TASK on r2SCAN+rVV10 geometries predicts that a ferroelectric o-phase (Pca21) Hf0.5Zr0.5O2 (001) layer between two grounded W (110) contacts (8 cation planes thick, ordered alloy, bcc W strained to fit the film, abrupt single-domain model, polarization counted from cubic fluorite, with Mo in place of all the outermost cations and 1 O added for each outermost cation at its top interface, polarized away from the top interface) (remark: not checked against measurements; sensitive to spin) has a shift of the top interface's electron barrier from the stoichiometric interface's of 0.76 eV.